At the DFT-HSE06 level, a Sr-for-Hf substitution paired with a S-for-O substitution in monoclinic HfO₂ (charge -1, spin 1/2, on the O site with 3 Hf at a mean 2.08 Å, about C1 symmetry, nucleus: S with 2 O at 2.33 to 2.56 Å, 3 Hf at 2.44 to 2.73 Å and 1 Sr at 2.92 Å, part of the defect and with the most spin) (remark: this charge is never the stable one; the isotropic part lacks core polarization) shows a smallest-magnitude principal component of A(³³S) of -30.4 MHz, an intermediate-magnitude principal value of the ³³S hyperfine tensor of -30.9 MHz and a largest-magnitude principal value of the ³³S hyperfine tensor of 154 MHz.
At the DFT-HSE06 level, a S-for-N substitution paired with an O-for-N substitution in BN [F4̄3m, cubic] (charge +1, spin 1/2, about Cs symmetry, nucleus: S with 4 B at 1.70 to 1.79 Å, part of the defect, 1.7 Å from the atom with the most spin) (remark: this charge is never the stable one; the isotropic part lacks core polarization) shows a smallest-magnitude principal component of A(³³S) of -13.5 MHz, an intermediate-magnitude principal value of the ³³S hyperfine tensor of -13.6 MHz and a largest-magnitude principal value of the ³³S hyperfine tensor of -15.9 MHz.
According to DFT-HSE06, a S-for-C substitution paired with a S-for-C substitution in 4H-CSi (4H polytype, charge +1, spin 1/2, on the hexagonal site of C and the quasi-cubic site of C, about Cs symmetry, nucleus: S with 4 Si at 2.12 to 2.29 Å, part of the defect, 2.29 Å from the atom with the most spin) (remark: the isotropic part lacks core polarization) has a smallest-magnitude principal component of A(³³S) of 45.8 MHz, an intermediate-magnitude principal value of the ³³S hyperfine tensor of 45.9 MHz and a largest-magnitude principal value of the ³³S hyperfine tensor of 48.8 MHz.